Calculated properties

A 2D slab of TaMoReS6 was studied in r²SCAN+rVV10, where its calculated widest gap near the Fermi level equals 1.134 eV and its calculated gap between filled and empty levels equals 1.134 eV.